Q: What does G0W0@ωB97X-D3(BJ)//ωB97X-D3(BJ) give for gaseous Zr(GeH3)Cl3 (name: trichloro(germyl)zirconium) (remark: not checked against measurements)?
A: The IE of occupied level 7, numbered from the top with degenerate levels merged is 13.8 eV, the IE of occupied level 8, numbered from the top with degenerate levels merged is 18.0 eV, the IE of occupied level 9, numbered from the top with degenerate levels merged is 24.9 eV and the IE of occupied level 10, numbered from the top with degenerate levels merged is 38.6 eV.